Calculated properties

formula; system; method; remark; Zr 3d5/2 chemical shift referenced to the substrate's own Zr 3d5/2 line [eV]
OH-terminated m-ZrO2(001) (7.5 bridging OH nm⁻²); "surface Zr atom (bonded to 6 O, and to O of the adsorbate; 1.1 Å below the adsorbate-free surface's top heavy atom) beside reacted acetylacetone (enol) (split into C5H7O2 (on Zr) and H (on O)), coverage 0.93 per nm²"; HSE06 ΔSCF on r2SCAN+rVV10 geometries; "its lab check passed, but had no case like this; other products may be lower; less sure for a transition metal in a compound"; 0.37